DFT results

We ran DD-PBE0 on HSE06 geometries on a C_O-Ga_In pair in cubic indium sesquioxide (charge +3, spin 1/2, on the In site with 6 O at a mean 2.19 Å, about C1 symmetry, nucleus: In with 5 O at 2.08 to 2.19 Å, 4.11 Å from the atom with the most spin) (remark: probably depends on the cell's size) and found that its e²Qq/h of ¹¹⁵In is -187 MHz and its Voronoi atomic spin population ρ is 0.075 electrons.